Relaxed structures from a DFT study of a Si vacancy near the interface of SiO2 on Si(001) (model 3)

They can include metastable forms and reference structures, such as a clean host or a free molecule. Learned potentials proposed many of the starting structures, and made any amorphous part.

A periodic cell (H6O69Si132, charge -1, net moment 1 μB), relaxed in HSE06:
207
Lattice="10.8886 0 0 0 10.8886 0 0.5359 0.1607 30.0152" pbc="T T T"
O 2.819 8.146 0.21
O 8.317 2.666 0.311
Si 4.407 4.091 0.668
Si 1.665 7.056 0.669
Si 3.936 9.269 0.69
Si 1.288 1.256 0.775
Si 7.242 1.526 0.831
Si 7.463 7.348 0.845
Si 9.153 9.08 0.8
Si 9.43 3.737 0.893
Si 2.829 5.373 1.912
Si 8.323 5.478 2.039
Si 0.092 8.164 2.026
Si 5.577 8.163 2.019
Si 2.812 10.866 2.031
Si 5.662 2.734 2.1
Si 10.925 2.573 2.239
Si 8.293 10.808 2.159
Si 4.219 6.71 3.343
Si 4.217 1.341 3.381
Si 1.492 4.041 3.382
Si 9.715 6.75 3.44
Si 1.448 9.515 3.418
Si 6.973 4.116 3.458
Si 6.842 9.524 3.477
Si 9.623 1.224 3.588
Si 2.842 8.102 4.709
Si 2.852 2.687 4.757
Si 8.277 2.69 4.825
Si 0.163 5.389 4.796
Si 5.549 5.402 4.801
Si 8.277 8.12 4.758
Si 5.523 10.887 4.824
Si 0.134 10.796 4.886
Si 1.511 6.762 6.142
Si 6.916 6.775 6.141
Si 4.166 9.472 6.125
Si 1.5 1.324 6.156
Si 6.904 1.34 6.182
Si 4.207 4.014 6.168
Si 9.669 4.035 6.153
Si 9.625 9.441 6.191
Si 11.018 2.673 7.512
Si 2.864 5.405 7.513
Si 8.276 5.393 7.484
Si 5.543 8.134 7.497
Si 11.008 8.086 7.526
Si 2.832 10.83 7.512
Si 8.266 10.841 7.524
Si 5.546 2.647 7.569
Si 4.188 1.248 8.926
Si 9.644 1.316 8.872
Si 1.5 4.029 8.853
Si 6.923 4.048 8.873
Si 9.624 6.731 8.869
Si 4.213 6.772 8.895
Si 1.482 9.468 8.88
Si 6.88 9.492 8.884
Si 2.87 2.694 10.229
Si 8.269 2.674 10.228
Si 5.576 5.403 10.248
Si 11.014 5.376 10.19
Si 8.235 8.103 10.201
Si 11.009 10.835 10.219
Si 2.83 8.112 10.272
Si 5.505 10.747 10.341
Si 1.53 1.294 11.548
Si 9.592 9.473 11.521
Si 6.844 1.351 11.582
Si 9.694 4.011 11.555
Si 4.161 4.117 11.616
Si 1.483 6.691 11.571
Si 6.928 6.748 11.641
Si 4.195 9.31 11.81
Si 10.947 8.076 12.825
Si 8.193 10.82 12.845
Si 11.076 2.664 12.881
Si 8.371 5.404 12.906
Si 5.541 2.779 12.976
Si 2.986 5.614 13.025
Si 2.861 10.877 12.996
Si 5.553 7.817 13.282
Si 9.565 1.327 14.086
Si 1.569 4.1 14.142
Si 1.384 9.445 14.138
Si 6.92 4.224 14.295
Si 9.653 6.8 14.327
Si 6.887 9.489 14.29
Si 4.209 1.415 14.39
Si 5.685 6.131 15.227
Si 2.822 8.132 15.378
Si 10.872 10.795 15.422
Si 8.33 2.727 15.517
Si 11.101 5.388 15.535
Si 3.041 3.046 15.673
Si 8.304 8.232 15.671
Si 5.579 10.894 15.686
O 1.075 0.905 16.128
Si 4.226 4.852 16.526
Si 10.098 3.675 16.742
Si 1.784 6.595 16.793
Si 3.974 9.573 16.813
Si 7.238 1.192 16.919
Si 9.4 9.817 16.932
Si 0.855 2.082 17.215
O 2.363 2.701 17.184
Si 6.886 7.13 17.169
O 3.038 5.671 17.322
O 8.335 10.969 17.45
H 3.061 10.498 17.547
O 5.304 4.299 17.634
H 9.701 4.071 18.106
O 1.062 7.241 18.113
O 6.699 2.08 18.193
Si 5.378 8.527 18.315
O 10.009 9.071 18.263
O 0.373 1.354 18.584
Si 6.27 3.561 18.688
O 9.552 6.503 18.924
Si 10.636 7.717 18.905
O 7.577 4.494 18.957
Si 7.976 6.078 19.087
O 5.978 9.828 19.158
O 4.801 7.529 19.508
Si 10.877 1.28 20.139
O 5.471 3.387 20.073
O 11.109 8.139 20.401
O 9.281 1.157 20.46
O 4.708 0.885 20.559
Si 5.624 10.449 20.607
O 7.704 6.414 20.681
O 0.666 10.812 20.731
O 0.511 2.644 20.802
Si 4.636 2.422 21.051
O 3.102 2.869 21.066
Si 4.564 7.731 21.096
Si 10.924 9.444 21.332
O 7.003 10.87 21.32
O 1.569 4.988 21.433
O 4.823 9.3 21.44
O 3.059 7.264 21.456
O 9.328 9.664 21.537
Si 8.565 0.2 21.564
Si 1.677 3.366 21.635
O 5.553 6.836 22.008
Si 7.029 6.197 22.136
Si 2.341 6.102 22.311
O 5.284 2.571 22.53
O 6.96 4.631 22.573
O 0.736 9.198 22.759
O 8.742 0.838 23.033
O 3.472 5.267 23.116
O 1.42 2.914 23.16
O 7.786 6.971 23.35
O 1.38 6.755 23.426
Si 6.207 3.505 23.468
H 1.901 3.333 23.877
Si 0.683 8.112 23.944
O 7.215 2.546 24.289
O 10.066 7.752 24.326
Si 8.083 1.192 24.452
O 5.305 4.252 24.592
Si 3.932 5.086 24.64
Si 8.611 7.231 24.714
O 7.161 10.83 24.965
O 1.41 8.709 25.238
O 2.739 4.222 25.336
O 4.127 6.521 25.339
O 9.307 1.474 25.472
O 8.735 5.839 25.552
O 7.959 8.388 25.653
O 5.443 8.809 25.765
Si 6.88 9.561 25.945
H 2.892 10.611 25.986
O 0.767 2.67 26.185
Si 4.559 7.621 26.443
Si 2.166 9.431 26.465
Si 10.15 2.217 26.625
Si 2.041 3.554 26.635
O 9.363 3.599 26.982
Si 8.982 5.18 27.011
O 3.235 8.334 27.048
O 3.141 2.61 27.341
O 5.33 4.113 27.44
O 6.918 10.161 27.457
O 1.626 4.74 27.637
O 5.401 6.798 27.567
O 1.085 9.908 27.575
O 10.198 5.995 27.734
O 10.321 1.128 27.823
O 5.363 1.406 27.803
O 7.616 5.349 27.851
Si 4.582 2.798 28.041
Si 6.035 5.414 28.131
Si 6.15 0.192 28.549
Si 0.578 5.481 28.613
Si 11.018 10.748 28.579
O 9.934 9.734 29.241
O 1.385 6.664 29.358
H 7.711 7.26 29.43
O 5.112 10.143 29.368
O 7.211 0.889 29.537
O 4.412 3.113 29.618
O 10.89 4.409 29.663
O 5.776 5.322 29.733
O 0.97 0.385 29.846
H 2.417 2.389 29.873

A periodic cell (H12O138Si265, charge +2), relaxed in HSE06:
415
Lattice="10.8886 10.8886 0 -10.8886 10.8886 0 0.5359 0.1607 30.0152" pbc="T T T"
O -8.058 8.175 0.193
O 2.824 8.18 0.181
O -2.563 2.697 0.281
O -2.557 13.583 0.286
Si 1.67 7.089 0.623
Si 3.944 9.302 0.642
Si -6.474 14.998 0.635
Si 4.413 14.995 0.638
Si 1.672 17.973 0.628
Si -6.942 9.297 0.662
Si -9.595 12.157 0.732
Si 1.295 12.156 0.726
Si -3.424 7.367 0.809
Si -1.733 9.096 0.763
Si -3.629 12.44 0.793
Si 7.255 12.44 0.786
Si -3.421 18.255 0.798
Si -1.733 19.986 0.761
Si -1.447 3.764 0.856
Si -1.442 14.653 0.857
Si 2.837 5.407 1.867
Si 2.841 16.292 1.874
Si -2.559 5.504 2.003
Si -5.298 8.191 1.989
Si 0.098 8.196 1.987
Si 5.588 8.197 1.962
Si -8.06 10.901 1.997
Si 2.833 10.903 1.988
Si -2.558 16.394 1.997
Si 0.098 19.085 1.985
Si -2.575 10.834 2.121
Si 8.309 10.835 2.114
Si -5.212 13.647 2.064
Si 5.676 13.643 2.064
Si 0.058 2.606 2.194
Si 0.065 13.494 2.193
Si 1.501 4.079 3.331
Si -6.659 6.739 3.3
Si 4.231 6.755 3.277
Si -6.657 12.264 3.338
Si 4.231 12.26 3.336
Si 1.508 14.961 3.337
Si -3.911 4.146 3.414
Si -1.163 6.779 3.394
Si -9.433 9.55 3.368
Si -4.028 9.558 3.437
Si 1.462 9.554 3.362
Si 6.848 9.557 3.419
Si -3.907 15.039 3.409
Si -1.163 17.668 3.39
Si -1.24 12.145 3.535
Si 9.636 12.146 3.533
Si 2.858 8.141 4.649
Si 0.172 5.421 4.748
Si -8.033 8.141 4.657
Si -2.591 8.153 4.716
Si -8.028 13.616 4.704
Si 2.868 13.608 4.713
Si -5.327 16.347 4.732
Si 0.177 16.311 4.744
Si -2.602 19.046 4.697
Si -2.598 2.725 4.772
Si -5.326 5.436 4.758
Si 0.158 10.832 4.836
Si -5.351 10.925 4.778
Si 5.537 10.92 4.774
Si -2.591 13.617 4.766
Si 0.143 21.722 4.832
Si -1.207 4.067 6.1
Si -3.957 6.81 6.09
Si 1.525 6.805 6.074
Si -6.708 9.511 6.069
Si -1.234 9.482 6.136
Si 4.178 9.509 6.066
Si 1.518 12.247 6.108
Si -9.386 12.255 6.095
Si -3.96 12.274 6.119
Si 6.914 12.266 6.124
Si -1.192 14.949 6.096
Si 4.22 14.936 6.118
Si -6.676 14.977 6.082
Si -3.954 17.703 6.08
Si 1.528 17.681 6.081
Si -1.263 20.371 6.125
Si -2.594 5.427 7.429
Si -5.327 8.178 7.438
Si 5.561 8.173 7.433
Si -8.047 10.879 7.44
Si -2.582 16.323 7.418
Si 0.138 19.03 7.443
Si 0.134 2.705 7.463
Si 2.856 5.444 7.453
Si 0.156 8.125 7.471
Si -2.596 10.886 7.458
Si 2.852 10.862 7.464
Si 8.279 10.889 7.466
Si -5.33 13.626 7.458
Si 0.149 13.593 7.471
Si 5.565 13.572 7.517
Si 2.875 16.329 7.459
Si 1.492 4.074 8.803
Si -1.236 6.776 8.793
Si 4.212 6.823 8.811
Si -3.981 9.544 8.804
Si 1.505 9.515 8.837
Si 6.89 9.536 8.815
Si -1.222 12.232 8.823
Si 9.645 12.244 8.829
Si -6.692 12.255 8.785
Si 1.528 14.944 8.805
Si -3.906 14.959 8.794
Si 6.94 14.972 8.814
Si -1.197 17.629 8.787
Si 4.225 17.702 8.821
Si 1.48 20.407 8.799
Si 4.208 12.165 8.87
Si 0.104 5.402 10.146
Si -2.61 8.151 10.115
Si -5.345 10.927 10.149
Si -5.335 16.309 10.14
Si -2.576 19.07 10.096
Si 2.863 8.145 10.236
Si 0.133 10.862 10.185
Si -8.031 13.611 10.158
Si -2.591 13.596 10.191
Si 2.885 13.591 10.184
Si 8.273 13.606 10.188
Si 0.168 16.297 10.16
Si 5.596 16.339 10.172
Si 2.847 19.07 10.17
Si 0.133 21.767 10.163
Si 5.539 10.786 10.302
Si -3.724 17.478 11.329
Si -1.245 4.081 11.544
Si -3.939 6.819 11.521
Si 1.449 6.765 11.495
Si -1.283 9.501 11.485
Si -6.702 9.588 11.513
Si -9.376 12.239 11.509
Si 1.535 12.212 11.51
Si -4.019 12.283 11.537
Si 6.852 12.286 11.548
Si -1.172 14.934 11.511
Si -6.661 14.966 11.527
Si 4.247 14.973 11.531
Si 1.52 17.655 11.515
Si -1.234 20.378 11.488
Si 4.219 9.378 11.781
Si 0.173 2.724 12.834
Si 2.937 5.532 12.828
Si 0.048 8.101 12.82
Si -5.318 8.225 12.808
Si -2.686 10.848 12.808
Si 8.216 10.845 12.752
Si 0.098 18.98 12.823
Si -2.588 5.464 12.909
Si -8.037 10.931 12.933
Si 0.188 13.567 12.878
Si -2.519 16.298 12.939
Si 2.917 16.333 12.894
Si 2.844 10.898 12.99
Si -5.332 13.666 12.966
Si 5.551 13.668 12.994
Si 4.341 7.21 13.905
Si 1.368 9.473 14.133
Si -1.326 12.228 14.069
Si 9.587 12.201 14.069
Si 1.449 20.334 14.123
Si 1.582 4.11 14.193
Si -4.022 9.536 14.244
Si 1.562 14.944 14.222
Si 4.28 17.783 14.198
Si -1.259 6.815 14.309
Si 6.92 9.602 14.29
Si -3.96 15.079 14.315
Si 6.949 15.068 14.334
Si -1.203 17.692 14.307
Si -6.695 12.309 14.361
Si 4.171 12.323 14.382
Si 5.726 5.952 15.437
Si 2.836 8.226 15.425
Si -0.05 10.791 15.404
Si 10.891 10.758 15.369
Si 0.2 5.416 15.532
Si -2.544 13.602 15.527
Si 8.385 13.599 15.496
Si 2.827 19.072 15.518
Si -2.654 8.212 15.639
Si 8.206 8.163 15.586
Si 0.217 16.284 15.578
Si 3.037 3 15.71
Si -5.13 5.776 15.658
Si -5.324 10.915 15.664
Si 5.546 10.914 15.656
Si 3.025 13.88 15.779
O 1.048 0.869 16.128
O 1.037 11.801 16.095
Si -0.76 3.668 16.741
Si 4.203 4.743 16.687
Si 1.78 6.597 16.8
Si -0.799 14.56 16.766
Si -6.882 9.641 16.89
Si 3.981 9.639 16.877
Si -1.53 9.788 16.904
Si 9.367 9.782 16.857
Si -3.663 12.072 16.914
Si 7.28 12.083 16.892
Si 4.209 15.54 16.877
Si 1.785 17.469 16.874
Si 0.833 2.033 17.236
O 2.347 2.637 17.2
Si 6.87 7.138 17.232
Si 0.794 12.919 17.243
O 2.999 5.649 17.34
Si -3.975 7.136 17.261
O 2.31 13.512 17.256
O -2.578 10.948 17.417
O 8.35 10.947 17.392
O 2.998 16.514 17.416
H -7.804 10.568 17.6
H 3.07 10.602 17.55
O -5.722 15.074 17.864
H -1.186 4.072 18.091
O 1.053 7.287 18.076
O 5.011 14.928 18.149
H -1.199 14.964 18.122
O -0.941 9.017 18.218
O -4.193 12.929 18.197
O 6.724 12.915 18.167
O 1.041 18.124 18.158
O -0.965 19.857 18.15
Si -5.503 8.549 18.385
Si 5.353 8.557 18.388
O 0.308 1.297 18.569
O 0.265 12.143 18.551
Si -4.614 14.37 18.796
O -3.325 4.461 18.881
O -1.314 6.454 18.925
Si -0.271 7.706 18.905
Si 6.309 14.315 18.876
O -3.32 15.349 18.918
O -1.353 17.341 18.919
Si -0.3 18.581 18.917
Si -2.886 6.023 19.13
Si -2.914 16.913 19.127
O -4.879 9.83 19.214
O 5.954 9.843 19.222
O -6.113 7.539 19.527
O 4.77 7.523 19.52
Si 0.029 12.151 20.15
Si -0.016 1.268 20.153
O -5.266 14.159 20.235
O 0.203 8.146 20.381
O 5.859 14.002 20.372
O 0.129 19.06 20.39
O -1.551 12.096 20.538
O 9.28 12.054 20.481
O 0.564 2.636 20.741
O -3.151 6.301 20.715
Si -5.225 10.433 20.687
Si 5.623 10.411 20.716
O -10.223 10.801 20.733
O 0.706 10.79 20.722
O -6.193 11.72 20.658
O 4.652 11.693 20.745
O 0.689 13.513 20.671
O -3.188 17.243 20.698
O 3.271 13.877 21.007
O 3.149 2.889 21.05
Si -6.311 7.704 21.136
Si 4.554 7.67 21.132
Si 4.722 13.239 21.227
Si -6.232 13.258 21.161
Si 0.057 9.44 21.346
O -3.842 10.909 21.345
O 1.566 4.968 21.433
O 7.014 10.869 21.362
O 1.608 15.871 21.419
Si 0.025 20.343 21.372
O 3.039 7.239 21.465
O 4.878 9.213 21.514
O -5.98 9.251 21.505
O 3.063 18.163 21.486
Si 1.707 3.348 21.622
O -1.532 9.69 21.555
O 9.335 9.708 21.627
Si -2.283 11.12 21.619
Si 8.568 11.13 21.622
Si 1.799 14.253 21.572
O -5.327 6.749 21.976
O 5.531 6.719 21.982
Si -3.855 6.124 22.175
Si -3.87 17.015 22.164
Si 2.327 6.075 22.334
Si 2.354 16.981 22.331
O -3.932 4.571 22.64
O -3.912 15.451 22.592
O -5.647 13.416 22.658
O 0.773 9.167 22.752
O 5.224 13.404 22.754
O 0.776 20.055 22.757
O 1.443 2.855 23.128
O 3.469 5.245 23.12
O -2.115 11.75 23.085
O 8.728 11.835 23.053
O 1.544 13.714 23.066
O 3.496 16.158 23.126
O 1.362 6.726 23.441
O -3.115 6.952 23.351
O 1.37 17.611 23.434
O -3.137 17.833 23.351
Si -4.681 14.372 23.538
Si 6.201 14.385 23.6
H 1.967 14.134 23.82
H 1.907 3.259 23.866
Si 0.679 8.095 23.952
Si 0.678 18.973 23.95
O -0.843 7.769 24.294
O -0.848 18.637 24.267
O -3.67 13.426 24.361
O 7.216 13.453 24.435
Si -2.798 12.072 24.503
Si 8.09 12.095 24.507
Si 3.93 5.094 24.65
O -5.561 15.187 24.625
Si -2.28 7.223 24.711
O 5.322 15.213 24.675
Si 3.92 15.999 24.666
Si -2.285 18.106 24.703
O 7.184 10.81 24.942
O -3.723 10.808 24.958
O 2.748 4.207 25.328
O 4.095 6.54 25.329
O 1.392 8.689 25.252
O 2.729 15.102 25.314
O 1.374 19.557 25.263
O 4.064 17.442 25.355
O -2.138 5.826 25.532
O -1.586 12.337 25.535
O 9.325 12.331 25.52
O -2.141 16.714 25.532
O 7.958 8.37 25.649
O -2.94 8.366 25.658
O 5.446 8.814 25.743
O -5.453 8.816 25.758
Si -4.011 9.548 25.943
Si 6.885 9.552 25.929
H -8.03 10.611 25.904
H 2.876 10.618 25.931
O 0.768 2.68 26.181
O 0.762 13.563 26.171
Si -6.349 7.646 26.449
Si 4.552 7.637 26.428
Si -8.735 9.445 26.446
Si 2.166 9.445 26.448
Si -0.729 2.231 26.647
Si 2.044 3.558 26.63
Si 2.036 14.447 26.618
Si -0.732 13.117 26.651
O -1.524 3.608 26.991
Si -1.905 5.188 27
O 3.243 8.365 27.045
O -1.516 14.499 26.999
Si -1.902 16.078 27.002
O -7.655 8.381 27.063
O -7.751 13.501 27.343
O 3.136 13.508 27.332
O 6.927 10.171 27.434
O -5.563 15.015 27.432
O 5.321 15.024 27.439
O 5.397 6.811 27.549
O -3.961 10.16 27.451
O 1.637 4.759 27.618
O -5.5 6.818 27.565
O 1.103 9.94 27.57
O 1.629 15.646 27.61
O 1.095 20.841 27.564
O -0.691 6.014 27.716
O -0.692 16.909 27.719
O -3.273 5.373 27.834
O -5.512 12.312 27.783
O 5.374 12.322 27.775
O -3.271 16.256 27.835
O -0.535 12.058 27.871
O 10.346 12.064 27.873
Si -6.305 13.696 28.027
Si 4.578 13.703 28.025
Si -4.853 16.319 28.107
Si 6.035 16.324 28.114
Si -4.726 11.098 28.522
Si 6.159 11.104 28.508
Si 0.586 5.511 28.579
Si 0.14 10.756 28.578
Si 11.024 10.764 28.577
Si 0.587 16.4 28.578
O -0.959 9.733 29.207
O 9.928 9.738 29.206
O 1.391 6.701 29.32
O 5.113 10.176 29.33
O 1.399 17.584 29.321
H -3.185 7.279 29.398
O -5.766 10.172 29.352
H -3.172 18.164 29.385
O -3.663 11.797 29.512
O 7.219 11.797 29.505
O 0.022 4.447 29.647
O -6.478 14.008 29.609
O 4.403 14.011 29.608
O 0.024 15.335 29.646
O -5.106 16.23 29.715
O 5.787 16.228 29.723
H 2.393 2.37 29.78
H 2.385 13.256 29.768
O -9.934 11.236 29.887
O 0.955 11.23 29.89
